compound  space group  system  method  remark  result
α-cristobalite SiO₂(101) slab bearing 4.9 single silanols (≡Si-OH) per square nanometer of surface  -  band of the bend of OH bonded to Si (the lower in wavenumber of 2 such; one mode per cell) at the reacting site after the step O-H* + SiMe2(NMe2)2 → O-SiMe2(NMe2)* + HNMe2, 1.6 nm² supercell  DFT-PBEsol  not checked against measurements; the product may have lower forms; rough, from few k-points  per-cell infrared absorption intensity summed over x and y in the surface plane 14 km/mol
CoAl  Pm-3m  (001)[100] shear loading, all other σij = 0  DFT-r2SCAN  run without spin, though a magnetic state lies lower at the highest stress  strain perpendicular to the slip plane at a shear strain of 1.4% 0.0 %; strain perpendicular to the slip plane at a shear strain of 3.5% 0.1 %; strain perpendicular to the slip plane at a shear strain of 7% 0.3 %; strain perpendicular to the slip plane at a shear strain of 10.5% 0.7 %; strain perpendicular to the slip plane at a shear strain of 14% 1.3 %; strain perpendicular to the slip plane at a shear strain of 17.5% 2.2 %
sapphire (Al₂O₃)  -  complex formed by C at the O position and F at the O position, charge -3, C1 symmetry, atom: the defect's F, with 2 Al as neighbours  DFT-r2SCAN  -  Einstein frequency along the stiffest axis (all other atoms fixed) 518 cm^-1; single-atom vibrational frequency along the axis of intermediate stiffness with all other atoms frozen 417 cm^-1; ν̃_E (softest axis, all other atoms fixed) 345 cm^-1
vapor-phase conversion of CoCl₂ and SiCl₃ into CoCl and SiCl₄ by an abstraction mechanism  -  -  PBE0-D3(BJ)//ωB97X-D3(BJ)  the same calculation in ωB97M-V missed its lab check on transition metals' reaction enthalpies  ΔH of reaction at 298 K -45.6 kJ mol⁻¹
amorphous multicomponent oxide with In, Ga and Zn cations in a mole ratio of 2:1:2  -  In atom (neighbours O at 2.16, 2.25, 2.31, 2.33 and 2.34 Å; H at 1.87 Å; nearest metal Zn at 2.88 Å; 1.87 Å from the defect) at an O vacancy holding one H (charge -1; as H on metal; the missing O was bonded to 1 In, 1 Ga and 1 Zn; nearest metals Ga at 1.8 Å, Zn at 1.9 Å, Zn at 2.5 Å, In at 2.7 Å and Ga at 3.6 Å)  DFT-r2SCAN  not checked against measurements; a learned potential made the glass; it may ionize in a larger cell; metals trap two of the electrons, and in HSE06 such forms are almost never as stable as charge +1; without the cell's charged background, about 0.2 eV higher per unit of positive charge; with the core hole its sign may differ  initial-state In 1s core-level binding energy shift relative to the In average in the defect-free film 0.20 eV; initial-state In 1s core-level shift (CLS) from the same atom's binding energy in the pristine structure -0.26 eV
amorphous Ga-Zn oxide (Ga:Zn = 5:1)  -  O atom (bonded to 2 Ga and 1 Zn; 3.20 Å from the defect) (the higher in coupling of 2 such) at an O vacancy (charge 0; the missing O was bonded to 2 Ga and 1 Zn; nearest metals Zn at 1.6 Å, Ga at 1.7 Å, Ga at 1.7 Å, Ga at 3.2 Å and Ga at 3.7 Å)  LAK on r2SCAN geometries  such values missed their lab check; a learned potential made the glass  ¹⁷O quadrupole coupling constant (C_Q) 4.68 MHz
Sn monomer at a close-packed step on Nb(110)  -  -  transition-state theory on PBEsol  the same calculation in r2SCAN+rVV10 missed its lab check on barriers  step-edge diffusion hop rate per path along the lower side of the step at 25 °C 250000 s⁻¹; step-edge diffusion hop rate per path along the lower side of the step at 100 °C 6.1e+06 s⁻¹; step-edge diffusion hop rate per path along the lower side of the step at 250 °C 2.4e+08 s⁻¹; step-edge diffusion hop rate per path along the lower side of the step at 400 °C 1.8e+09 s⁻¹
Ta₂N  P-31m  V_N–Ar complex, the lowest of the inequivalent N sites, Ar next to 4 Ta and 2 N, host Ta displaced off the lattice sites, including the vacancy's formation, Ar taken from Ar gas, removed N referred to the pure element  RPBE on rescaled r2SCAN geometries  not checked against measurements  energy of solution ΔE_sol (ZPE not included) 13.54 eV; E_sol incl. r2SCAN ZPE 13.59 eV
diffusion of F interstitials along the Σ3 (112) symmetric tilt boundary with [1-10] tilt axis in CsCl-type NiAl  -  -  DFT-r2SCAN  not checked against measurements  point-defect segregation energy from bulk NiAl (negative if exothermic) -0.85 eV
CHNH adsorbed on Al-terminated D023-ZrAl3(110)  -  -  rev-vdW-DF2  -  minimum adsorbate–surface C–Al distance 1.96 angstrom; minimum adsorbate–surface C–Zr distance 2.56 angstrom; minimum adsorbate–surface N–Al distance 1.91 angstrom; minimum adsorbate–surface N–Zr distance 2.50 angstrom; r(C–H) within the adsorbate 1.10 angstrom; r(C–N) within the adsorbate 1.37 angstrom
diamond-cubic Ge  Fd-3m  substitutional W, at the measured lattice, charge 0, spin 1, about Td symmetry, nucleus: W with 4 Ge at 2.48 Å, part of the defect and with the most spin  DD-PBE0 on HSE06 geometries  transition-metal guests' couplings missed their lab check; much of the isotropic part may be the PAW potential's error; the PAW potential made test molecules' isotropic parts too large; the orbital term is left out, and may be large; the isotropic part lacks core polarization  tungsten-183 isotropic HFCC -43.9 MHz
clean W(110)  -  band of the symmetric W-C stretch of C bonded to O and three W (mixed with the skeletal bend at C bonded to O and three W; one mode per cell) at the reacting site after the step Ru(dmbd)(CO)3 → Ru(dmbd)(CO)2* + CO* (dmbd = 2,3-dimethylbutadiene), 1.1 nm² supercell  DFT-PBEsol  the product may have lower forms  avg. bond length (stretching bonds) 2.128 angstrom
TiB₂  P6/mmm  Be impurity, Δμi ≤ 0 and vacancy E_f ≥ 0 as the only bounds on the rich limits, no limits from other compounds  DFT-r2SCAN  this method missed its lab check; may not be converged with the cell's size; this route is in doubt  Q (V_Ti mechanism, equilibrium, Ti-rich, from the most stable site) 14.75 eV; B-rich equilibrium activation enthalpy of diffusion via V_Ti, with its most stable site as the zero of energy 6.61 eV
protolytic elimination of H₂ from GeH₂I₂ + HI to form GeHI₃ in the gas phase  -  -  transition-state theory with Eckart tunneling on PBE0-D3(BJ)//ωB97X-D3(BJ)  the same calculation in ωB97M-V missed its lab check on rates  base-10 logarithm of the limiting high-pressure rate constant k∞ in cm³ molecule⁻¹ s⁻¹ at 100 °C -33.0; base-10 logarithm of the limiting high-pressure rate constant k∞ in cm³ molecule⁻¹ s⁻¹ at 200 °C -28.8; base-10 logarithm of the limiting high-pressure rate constant k∞ in cm³ molecule⁻¹ s⁻¹ at 300 °C -26.0; base-10 logarithm of the limiting high-pressure rate constant k∞ in cm³ molecule⁻¹ s⁻¹ at 400 °C -24.0
interstitial diffusion of N along the (113) twin boundary of the C54 phase of TiSi₂  -  in the a<b<c setting  RPBE  not checked against measurements  point-defect segregation energy from bulk TiSi₂ (negative if exothermic) -1.74 eV
O₂ on Cp-precovered Ir(211) (1.6 Cp/nm²)  -  1.82 nm² surface supercell  RPBE//rev-vdW-DF2  the same calculation in rev-vdW-DF2 missed its lab check on clean surfaces  energy of adsorption (negative = exothermic) -2.00 eV
diffusion of the interstitial H along the coincidence interface of Al3Sc(111) with Ti(0001)  -  coincidence lattice with 1:4 surface cells, θ = 0°, ε(Ti) = -1.6%, -1.6%  RPBE  the same calculation in r2SCAN missed its lab check; an idealized interface  point-defect segregation energy from bulk Al₃Sc (negative if exothermic) -1.34 eV
Ga₂O₃ in the amorphous phase  -  O atom (bonded to 3 Ga; 2.65 Å from the defect) at an O vacancy holding two H (charge +2; as one H on metal and a hydroxyl; the missing O was bonded to 3 Ga; nearest metals Ga at 1.8 Å, Ga at 1.9 Å, Ga at 2.3 Å, Ga at 3.0 Å and Ga at 3.7 Å)  DFT-r2SCAN  such values missed their lab check; a learned potential made the glass  ¹⁷O quadrupole coupling constant (C_Q) 6.89 MHz; EFG asymmetry parameter η 0.29
vapor-phase conversion of Al(CH₃)₂Cl and NH₂ into Al(CH₂)(CH₃)Cl and NH₃ by an abstraction mechanism  -  -  PBE0-D3(BJ)//ωB97X-D3(BJ)  -  ΔH of reaction at 298 K -32.5 kJ mol⁻¹
single Pt impurity on a subsurface Ni site 1.7 Å deep in ferromagnetic Ni(100)  -  -  RPBE on rescaled rev-vdW-DF2 geometries  the same calculation in rev-vdW-DF2 missed its lab check on pure metals  formation energy of substitutional Pt on the Ni site, referenced to solid Pt and ferromagnetic solid Ni -0.18 eV; segregation energy ΔE_seg referenced to a like site 5.2 Å beneath the surface (negative values favour this site) 0.04 eV
chd(ads) → cyclo[CH₂CHCHCHCHCH](ads) + H(ads) on Cl-precovered Mo(110) (8.0 Cl per nm²)  -  1.12 nm² cell, chd: 1,3-cyclohexadiene  r2SCAN+rVV10//rev-vdW-DF2  the same calculation in rev-vdW-DF2 missed its lab check on clean surfaces' barriers; the barrier may be too low, as DFT didn't follow the whole path  ETS − EIS, with the adsorbed reactant as initial state 1.30 eV; ETS relative to the gas-phase reactant 0.86 eV
6-cation-layer CeO₂(100) slab (fluorite, Fm-3m) in vacuum  -  surface peroxide formed by adding 1 O to each face of the 29 Å² cell  HSE06 on r2SCAN+rVV10 geometries  this method missed its lab check; the k-mesh can miss a band edge  ionization energy from the bulk VBM averaged over both surfaces 8.72 eV
clean Cu(110)  -  ordered monolayer of the thiol C4H10S (R-SH → RS* + ½ H2, R = butyl), areal density 3.72 nm⁻², 1-molecule supercell  rev-vdW-DF2  not checked against measurements  surface work function prior to functionalisation 4.74 eV
reaction Ti(N(CH3)2)2Cl2* → Ti(CH3NCH2)(N(CH3)2)Cl2* + H* on Al-terminated Al3Ti(110) precovered with 5.0 C2H5 per nm²  -  1.4 nm² surface supercell  RPBE//rev-vdW-DF2  the barrier may be too high, as the path starts above the reactants' lowest state; the program warned about an electronic state; the layer rearranges into a higher form than its reference, and a lower one may exist  ETS relative to the gas-phase reactant 3.05 eV
amorphous multicomponent oxide with In, Ga and Zn cations in a mole ratio of 1:3:6  -  O atom (bonded to 1 Ga and 2 Zn at 1.80 to 1.94 Å), non-defective cell, melt-quench realization 7  r2SCAN with semicore states  such values missed their lab check; a learned potential made the glass  ¹⁷O quadrupole coupling constant (C_Q) 5.05 MHz
NH₂ adsorbate on a hydroxylated monoclinic ZrO₂(001) surface with a bridging OH coverage of 7.5 per nm²  -  intact molecule, surface coverage 0.93 nm^-2  r2SCAN+rVV10  -  shortest N-Zr bond length between adsorbate and surface 2.31 angstrom; length of the shortest N-H···O H-bond, measured from the adsorbate H atom to the acceptor 2.28 angstrom; largest change in N-H bond length on adsorption -0.008 angstrom
the reaction MoH2Cp2* → MoH2(Cp)* + (Cp)* on Si-terminated tetragonal MoSi2(112) precovered with 19.4 Mo per nm²  -  1.65 nm² cell  RPBE//rev-vdW-DF2  an adsorbate's ring lies on the surface, and has nearly left its metal; an adsorbed state may be short-lived; the surface itself rearranges; DFT didn't follow the whole path  ETS − EIS, with the adsorbed reactant as initial state 0.67 eV
O vacancy near the interface of a SiO₂ layer on the polar faces of Al₀.₂₅Ga₀.₇₅N  -  Al₀.₂₅Ga₀.₇₅N(000-1) N-face/amorphous SiO₂, interface 2, 1.8 Å into the SiO₂, site with 1 Ga + 1 Si nearest neighbours  DFT-HSE06  one site in one model; the defect moves or rebonds away from this site  net spin magnetic moment in charge state +1 1 μ_B; closest Si···Ga approach across the vacancy at charge state +1 2.93 angstrom; Hirshfeld spin population of the most spin-polarized atom, Ga, charge state +1 0.39 μ_B
layered hexagonal (held flat) ZnS with Cd on 41.7% of the cation sites  -  stress-free, one quasi-random Zn28Cd20S48 cell  r2SCAN+rVV10  not checked against measurements  a-axis lattice parameter 4.125 angstrom; c-axis lattice parameter 5.773 angstrom
GaAs  F-43m  Si on Ga's site at the As core of the perfect 60° dislocation, Burgers vector 1/2⟨110⟩, line along ⟨110⟩, glide plane (111), core structure: glide set, with a 5/7 ring and a single period, one defect per 16.0 Å of line  HSE06 on r2SCAN geometries  the same calculation in r2SCAN missed its lab check in Si; includes the potential of a charged line, which depends on the cell  dislocation binding energy of the defect with charge +1, positive if attractive 0.55 eV
bilayer of GaSe-type In2SeTe (Se-In-In-Te from the bottom) in AbbA AccA stacking  -  sites labeled bottom to top, uppercase for anions and lowercase for cations  optB86b-vdW  not checked against measurements; sensitive to the choice of valence shells  energy referenced to the AbbA BaaB stacking configuration 96.36 meV per unit cell; interlayer spacing d (between the facing atomic planes) 3.926 angstrom
β-Si₃N₄  -  complex formed by P at the Si position and Ti at the Si position, charge -2, spin 1/2, about C1 symmetry, nucleus: P with 3 N at 1.66 to 1.77 Å, part of the defect, 3.25 Å from the atom with the most spin  PBEsol on HSE06 geometries  the isotropic part lacks core polarization; in a test radical the isotropic part was over 25% off the all-electron value  ³¹P isotropic hyperfine interaction a_iso 84.8 MHz; anisotropic part of the ³¹P hyperfine tensor, (A∥ − a_iso)/2 10.3 MHz